crystal  space group  system  theory  remark  result
indium bismuthide(100) surface  P4/nmm  7.3 Å film  GGA-PBE  doubtful  mean density of states in a window of roughly ±0.2 eV centred on EF 0.514 states/eV per atom
Ta4NbC5  R-3m  neutral C vacancy (site 1 of 3), 40-atom cell  GGA-PBEsol  -  mean density of states in a window of roughly ±0.4 eV centred on EF 0.338 states/eV per atom
Cu2ZrWO6  R-3  -  PET-OMAD-S (machine-learned potential)  without LO-TO splitting  highest optical phonon frequency at Γ 790 1/cm
RbSn2AsBr2  P-6m2  point defect Cl_Br, 1 in 8  r²SCAN  -  unit-cell parameter a 4.226 Å; c 12.44 Å; mean dopant-site bond length (CN = 6) 3.273 Å; relative change in volume per atom -1.054 %